DFT results

diamond cubic silicon in Fd$\bar{3}$m, carbon–fluorine defect pair (C$_\text{Si}$–F$_\text{i}$), charge +1, C1 but nearly Cs symmetry, local vibrational mode: the highest of 4, mainly a stretch of Si-C / HSE06 at r²SCAN's lattice / vibrational wavenumber in the harmonic approximation using a cell with 64 sites and a single k point: 668 cm-1